{"formula": "NiSi", "sg": "Pnma", "case": "randomly located silicon vacancy defects (V_Si), 6.2 defects per 100 lattice sites, i.e. 12% of the Si sublattice", "xc": "LDA on PBEsol geometries", "remark": "many defects may have changed form on relaxing; a cell changed shape, which a film might not allow", "density of states at the Fermi level [states/(eV atom)]": 0.32}
{"formula": "WSi2", "sg": "I4/mmm", "case": "free-standing [100] NW (diameter 1.65 nm), 51-atom W17Si34 repeat unit", "xc": "PBEsol + non-self-consistent spin-orbit coupling on rescaled r2SCAN geometries", "remark": "functionals differ widely on its moments", "density of states at the Fermi level [states/(eV atom)]": 0.564}
{"formula": "AlIr", "sg": "Pm-3m", "case": "free-standing [110] NW (diameter 0.98 nm), 24-atom Al12Ir12 repeat unit", "xc": "RPBE on rescaled r2SCAN geometries", "density of states at the Fermi level [states/(eV atom)]": 0.647}
{"formula": "Ir", "sg": "Fm-3m", "case": "freestanding (100) thin film (t = 1.16 nm), 6-atomic-layer slab, ordered N adsorption on the top side at a coverage of 6.7 × 10¹⁴ atoms/cm²", "xc": "PBEsol on rescaled r2SCAN geometries", "DOS at EF per conductor atom [states/(eV atom)]": 1.16}